First-principles data

Crystal; Symmetry; Functional; in-plane strain for the best simple symmetry-conserving match to (001)-oriented MgAl2O4 [%]
Mn3Fe2CoNi3; P4mm; r²SCAN; 0.60